Simulation summary

We ran r²SCAN+rVV10 on NaHg2Cl5 [P1] and found that its electron DOS effective mass is 0.59 mₑ, its 300 K effective density of conduction-band states N_C is 1.1e+19 cm⁻³, its gap to the next-higher conduction band is 0.97 eV, its effective mass of a hole (m*_h) is 1.4 mₑ, its hole DOS mass m_dh is 4.9 mₑ and its effective DOS N_v (T = 300 K) is 2.7e+20 cm⁻³.